Computed values

Calculations on manganese niobate in Pbcn with r2SCAN+U and HSE06 yield a highest polar LO phonon frequency of 874 1/cm.
Calculations on layered perovskite Sr2RuO4 in I4/mmm with r2SCAN meta-GGA yield a ΔHf of -2.35 eV per atom.
Calculations on ordered W0.5Mo0.5 in Fd-3m with PBEsol+SOC yield a Tc with μ* = 0.10 of 0.20 K and a Tc with μ* = 0.16 of 0.00 K.
Calculations on holes in MoCr2Si6 in C222 with HSE06+SOC yield a S (300 K, doping 1e+18 cm⁻³) of 537 μV/K, a S (300 K, doping 1e+19 cm⁻³) of 340 μV/K, a S (300 K, doping 1e+20 cm⁻³) of 159 μV/K and a S (300 K, doping 1e+21 cm⁻³) of 59 μV/K.